Q: What does DFT-r2SCAN give for ZnHg5SeSTe4 [P3m1, trigonal] (1:1 superlattice)?
A: The D_calc is 7.369 g/cm^3, the mean nearest-neighbour distance is 2.678 Å, the cell parameter a is 4.476 Å, the lattice parameter c is 21.94 Å, the ⟨d_NN⟩ for S is 2.550 Å and the ⟨d_NN⟩ for Se is 2.448 Å.

Q: What does DFT (LDA) give for β-CuRbC2 (remark: doubtful: it includes the strain energy of another functional's geometry)?
A: The heat of formation is 0.55 eV per atom.

Task: estimate the DFT-r2SCAN result for In3AgLa [I4mm, tetragonal].
Answer: heat of formation -0.47 eV per atom

Q: What does AM05 give for AuBa2As [Fm-3m, cubic] (remark: doubtful: it includes the strain energy of another functional's geometry)?
A: The heat of formation is -0.91 eV per atom.

Task: estimate the HSE12 result for Mo4C3 [R-3m, rhombohedral].
Answer: average volume per atom 11.1 Å^3/atom

Task: estimate the DFT-r2SCAN result for ScCsO2 [R-3m, rhombohedral].
Answer: heat of formation -2.81 eV per atom

Task: estimate the PBEsol+SOC result for vanadium(IV) telluride (VTe2) [P-3m1, trigonal].
Answer: DOS within ~0.4 eV of E_F 0.886 states/eV per atom, highest spin magnetic moment among all atomic sites 1.356 μ_B and maximum on-site orbital magnetic moment (absolute value) 0.033 μ_B

Task: estimate the DFT-PBEsol result for PdCuCo10 [P-6m2, hexagonal] (1:1 superlattice).
Answer: heat of formation 0.06 eV per atom